First-principles data

Q: What does HSE06 give for the (100) surface of GaAl4P5 (space group I-4m2) (7.8 Å film)?
A: The CBM depth below vacuum is 4.04 eV.

Task: estimate the PBEsol result for a 2D sheet of CdI2-type platinum dioxide (2 layers).
Answer: CBM depth below vacuum 5.43 eV

Task: estimate the optB88-vdW result for the (001) facet of rocksalt lead selenide (12.4 Å film).
Answer: CBM depth below vacuum 3.61 eV
As measured, PbSe (Fm-3m) has an electron affinity of 4.2 eV.

Q: What does HSE06 give for a sheet of Ga2TeSe (space group P-3m1) (3 layers) (remark: doubtful)?
A: The CBM depth below vacuum is 3.64 eV.

Q: What does PBEsol give for the (112̄0) facet of copper aluminum ditelluride (space group R3̄m) (8.0 Å film)?
A: The CBM depth below vacuum is 3.36 eV.

Q: What does optB88-vdW give for a 2D sheet of BiSbS₃ (space group P2₁/m) (3 layers)?
A: The CBM depth below vacuum is 5.51 eV.

Q: What does LDA give for the (100) surface of In3GaTe4 (space group I-42m) (4.1 Å film)?
A: The CBM depth below vacuum is 4.64 eV.

Task: estimate the HSE03 result for a sheet of Bi3SbTe6 (space group Cm) (2 layers).
Answer: CBM depth below vacuum 4.39 eV